Computed values

crystal; case; functional; remark; quadrupole coupling eQVzz/h of ⁵¹V [MHz]
4H-SiC; complex of the H interstitial and vanadium substituting for Si, 4H polytype, charge +1, spin 1/2, on the quasi-cubic site of Si, about C1 symmetry, nucleus: V with 1 H at 1.85 Å, 4 C at 1.89 to 2.19 Å and 3 Si at 2.55 to 2.62 Å, part of the defect and with the most spin; PBEsol on HSE06 geometries; not checked against measurements; -8.56